Computed values

Compound; Case; Functional; Remark; Result
BO* → B* + O* on Al-terminated Al3Ti(110); -; rev-vdW-DF2; -; "transition-state B–O bond length for the bond being broken 1.98 Å; magnitude of the TS imaginary frequency with the slab atoms held fixed 302 cm⁻¹; net Bader charge of the adsorbate at the transition state -3.04 e; change in forward activation energy on including zero-point energy -0.05 eV"
amorphous WO3 with 4.1 OH/nm² (model of the native oxide on W); "MoCl5 adsorbed on a full inhibitor layer of bis(dimethylamino)dimethylsilane (bound by SiMe2(NMe2)2 + 2 H* → SiC4H13N* + C2H7N; 2.0 per nm²), less one molecule per cell,, 1.46 nm² cell"; transition-state theory on HSE06-D3(BJ)//r2SCAN+rVV10; "not checked against measurements; one patch of a glass that a learned potential made; with estimated vibrations"; "Arrhenius activation energy for molecular desorption (400 °C) 1.76 eV; base-10 logarithm of the rate constant for desorption of the intact molecule in s⁻¹ at 250 °C 0.3; base-10 logarithm of the rate constant for desorption of the intact molecule in s⁻¹ at 400 °C 4.1; base-10 logarithm of the rate constant for desorption of the intact molecule in s⁻¹ at 550 °C 6.5"
Te-doped antipolar orthorhombic Pbca ZrO2 with 12.5% of the cation sites occupied by Te; stress-free, one quasi-random Zr28Te4O64 cell; r2SCAN+rVV10; not checked against measurements; "short lattice constant of the pseudocubic cell 5.077 Å; middle pseudocubic lattice parameter 5.115 Å; longest pseudocubic axis 5.298 Å"
amorphous Al3Sc; melt-quenched, atoms at rest; LDA + Kubo-Greenwood on PBEsol geometries; "the same calculation in r2SCAN missed its lab check on glasses; a learned potential made the glass"; resistivity at 0 K 111 μΩ cm
amorphous In-Ga-Zn oxide (In:Ga:Zn = 2:3:1); "H atom (no metal; nearest O at 2.39 and 2.41 Å; H at 0.748 Å) at an O vacancy holding two H (charge +1; as H2; the missing O was bonded to 1 In, 2 Ga and 1 Zn; nearest metals Ga at 2.1 Å, Ga at 2.3 Å, In at 2.4 Å, Zn at 2.8 Å and Ga at 3.4 Å)"; r²SCAN; "a learned potential made the glass; this form is never the stable one in HSE06"; local s spin magnetization inside the PAW sphere 0.004 electrons
single adatom of Rh at a step of type A (square microfacet) on Ru(0001); -; GGA-PBEsol; the same calculation in r2SCAN+rVV10 missed its lab check on barriers; "upper-terrace diffusion barrier (hopping) 0.521 eV; energy barrier for hops parallel to the step, at its lower edge 0.969 eV; interlayer hopping barrier Ea, upper step edge → lower terrace 0.908 eV; Ehrlich–Schwoebel barrier for hopping (step-descent saddle energy minus terrace saddle energy) 0.440 eV; push-out barrier for step descent, from the upper edge 0.724 eV; step-edge (Ehrlich–Schwoebel) barrier for interlayer exchange, descent saddle minus terrace saddle 0.257 eV"
free-standing (010) slab of antipolar orthorhombic (Pbca) HfO2 with 6 cation layers; indexed on a 10.0 × 5.2 × 5.0 Å cell, in-plane lattice relaxed, with areas as cut, bare; r2SCAN+rVV10; not checked against measurements; "surface formation energy (mean of both faces) 2.19 J/m²; ΔE_tot w.r.t. the bulk P21/c phase 596.8 meV per cation; parent-crystal ΔE vs. bulk monoclinic (P21/c) 24.0 meV per cation; abs. face-to-face vacuum-level offset 0.00 eV"
electron-induced heterolytic cleavage of gas-phase Ca(OH) into the Ca cation and the OH anion; -; CCSD(T)//ωB97X-D3(BJ); not checked against measurements; Eth (thermochemical, 0 K) 8.39 eV
clean (110) facet of W; "bis(cyclopentadienyl)dihydridomolybdenum adsorbed on a full inhibitor layer of (dimethylamino)trimethylsilane (bound by SiMe3(NMe2) → SiC5H14N* + ½ H2; 2.0 per nm²), 1.48 nm² cell, gas at 10 Pa"; transition-state theory on optB88-vdW//r2SCAN+rVV10; "not checked against measurements; with estimated vibrations"; log₁₀ of the equilibrium fractional surface coverage of the undissociated molecule at 250 °C, reactions excluded -6.4
amorphous InGaZnO4 with a low mass density of 4.75 g cm⁻³; "O atom (bonded to 1 In and 2 Zn; 3.76 Å from the defect) at an O vacancy (charge +2; the missing O was bonded to 2 Ga and 1 Zn; nearest metals Ga at 2.5 Å, Ga at 2.9 Å, Zn at 3.0 Å, Ga at 3.6 Å and In at 3.8 Å)"; r²SCAN; "such values missed their lab check; a learned potential made the glass"; "¹⁷O quadrupole coupling constant (C_Q) 4.81 MHz; quadrupolar asymmetry parameter ηQ 0.69"
rutile TiO2 with 2 Y_Ti and 2 H_i per 8-f.u. cell; lowest arrangement found, stress-free, space group Ima2; r2SCAN+rVV10; not checked against measurements; "average Ti bond length 1.936 Å; minimum bond length around Ti 1.800 Å; effective CN of Ti atoms 5.3; maximum displacement of titanium atoms from their ideal sites 0.35 Å; average Y bond length 2.232 Å; minimum bond length around Y 2.207 Å"
gas-phase dissociative ionization e⁻ + EtCHO → CH3CHCHO + H⁺ + 2 e⁻; parent molecule: propanal; B2GP-PLYP-D3(BJ)//ωB97X-D3(BJ); this method's mean absolute error is over its lab check's limit; Eth (thermochemical, 0 K) 17.34 eV